Calculations on triclinic ordered Hf0.25Zr0.75O2 (#1) with TPSS yield a calculated band gap Eg of 3.98 eV.

Calculations on the (11-20) surface plane of rhombohedral NiHgAl4 (#166) (thickness t = 8.3 Å) with PBEsol yield an avg. NN distance rNN of 2.417 Å, a slab thickness between the outermost nuclei of 6.628 Å and a shortest interatomic distance of 2.347 Å.

Calculations on the (001) surface plane of rock-salt hafnium nitride (thickness t = 11.2 Å) with r2SCAN yield an E_vac − EF of 2.09 eV. When HfN (Fm-3m) is measured, the work function is 3.7 eV.

With LDA, we obtain for hexagonal ordered Zr0.5Ti0.5N (#187) a N(E) within ~0.2 eV of EF of 0.289 states/eV per atom.